{"compound": "orthorhombic Cd3ZnS3Se", "space_group": "Ima2", "method": "DFT (PBEsol)", "unit-cell parameter a [Å]": 8.146, "cell parameter along the b axis [Å]": 8.181, "c-axis lattice parameter [Å]": 11.53}
{"compound": "orthorhombic SnO", "space_group": "Pmn21", "method": "PBE+D3(BJ)", "remark": "doubtful", "unit-cell parameter a [Å]": 3.358, "cell parameter along the b axis [Å]": 5.728, "c-axis lattice parameter [Å]": 3.874}